Calculated properties

r2SCAN predicts that a Ga$_2$CaO$_4$(110) slab (#33) has an E$_{vac}$ − E$_{VBM}$ of 6.09 eV.
r2SCAN gives an Al$_2$FeN$_3$(100) slab (#119) a surface energy σ of 2.23 J/m2.
derived from Boltzmann transport at a constant relaxation time (r2SCAN's bands fitted to HSE06's, with spin-orbit coupling), and from Boltzmann transport with scattering in proportion to the density of states (r2SCAN's bands fitted to HSE06's, with spin-orbit coupling) predicts that BiPd$_2$ScLaSb (#115) (temperature: 300, bands: hse06) has a thermopower of the undoped material at 300 K on which the two transport models agree of 27 μV/K.
r2SCAN+rVV10 gives Al11O15N (P1) a ρ of 3.71 g/cm^3, a ΔE vs. competing phases of 60 meV/atom and an atomization energy per atom of 6.47 eV/atom.
HSE06 predicts that CaZn2As2 (P-3m1) has a computed direct band gap of 1.28 eV.
r2SCAN predicts that SnAlMoNb$_4$Ti (#25) has a net magnetic moment μ of 0.00 μB per atom.
r2SCAN+rVV10, from the Fermi surface gives SnGa$_4$ (#166) a mean intraband plasma frequency of 10.32 eV.
G₀W₀@r2SCAN gives HgCdZn (Ama2) a G0W0 electron lifetime at 2 eV of 18.5 fs, an inelastic mean free path of electrons at 2 eV from one-shot GW of 25.9 nm, an inelastic mean free path of electrons at 5 eV from one-shot GW of 4.1 nm, a τ$_h$ at 2 eV (G₀W₀) of 13.5 fs and a hole λ$_{inel}$ (2 eV, G₀W₀) of 18.4 nm.
r2SCAN gives BeCaO$_2$ (#122) a rigidity modulus of 56 GPa and a Young's modulus of 149 GPa.
r2SCAN+U predicts that Mo$_2$V$_4$O$_{15}$ (#12) has an atomic volume of 13.1 A^3/atom.
DD-r2SCANH with spin-orbit coupling predicts that WVKO$_6$ (#62) has a DD-r2SCANH minimum direct gap minus fundamental gap of 0.00 eV.
r2SCAN gives AlAsO$_4$ (#65) (temperature: 300) a max. principal κ$_L$ (300 K, BTE, r2SCAN) of 69.33 W/m-K, a r2SCAN-BTE orientationally averaged lattice thermal conductivity at 300 K in the isotopically pure limit of 49.14 W/m-K, a τ$_{4ph}$⁻¹/τ$_{tot}$⁻¹ for heat-carrying modes (r2SCAN-BTE, T = 300 K) of 3.3 %, a thermal-conductivity-weighted median phonon mean free path at 300 K from r2SCAN BTE calculations of 67.0 nm, a lattice contribution to the thermal conductivity along a at 300 K (Boltzmann transport, r2SCAN functional) of 25.69 W/m-K and a κ$_{lat}$,b (300 K, BTE, r2SCAN) of 52.10 W/m-K.
r2SCAN gives Ba7Zr6TiO21 (R-3) a net magnetic moment μ of 0.00 μB per atom.
r2SCAN+U gives a Ta$_7$Cu$_6$LuO$_{22}$(10$\bar{1}$) slab (#5) a surface energy σ of 0.98 J/m2.
PBEsol gives Re$_4$W$_2$CN (#187) a net magnetic moment μ of 0.00 μB per atom.
r2SCAN+U gives Al3VO6 (R3) a maximum local magnetic moment of 1.53 Bohr magnetons, a J$_s$ of 0.00 T and an energy change from FM to the most stable non-FM ordering of -2 meV per magnetic atom.